Simulation summary

CH2F2 on bare NiSi(010), Miller indices referred to the Pnma cell with b as the short axis, coverage 0.89 per nm², intact; r²SCAN+rVV10 (remark: the thin slab distorts; the surface is metastable, as it has a lower form; at best metastable, as a reacted form is lower in r2SCAN+rVV10); smallest interatomic distance between non-bonded adsorbate F and surface Ni atoms 2.52 Å; largest C-F bond length change upon adsorption 0.015 Å; largest C-H bond length change upon adsorption 0.002 Å